Calculated properties

SnSi$_5$C$_6$ [R3]
functional: revTPSS
remark: doubtful: it includes the strain energy of another functional's geometry
formation enthalpy: -0.14 eV atom⁻¹

CuCo$_2$Ni [P3m1]
functional: PET-OMat-S (machine-learned potential)
formation enthalpy: 0.04 eV atom⁻¹

MgAl2ZrO6 [P4/mmm]
functional: DFT (PBE)
formation enthalpy: -2.61 eV atom⁻¹

Mg$_2$BiNbN$_4$ [I$\bar{4}$m2]
functional: DFT (PBE)
formation enthalpy: -0.48 eV atom⁻¹

cubic Na$_2$MoO$_4$
functional: DFT (PBE)
formation enthalpy: -2.14 eV atom⁻¹
lab value: formation enthalpy -368 kcal/mol, or -2.28 eV/atom (298 K)

Pb$_3$Ge$_5$ [C222]
functional: DFT (PBEsol)
formation enthalpy: 0.19 eV atom⁻¹

GaAlO$_3$ [R$\bar{3}$c]
functional: DFT (PBE)
formation enthalpy: -2.30 eV atom⁻¹

CoIn$_2$ [C2/c]
functional: PET-OMat-S (machine-learned potential)
formation enthalpy: 0.01 eV atom⁻¹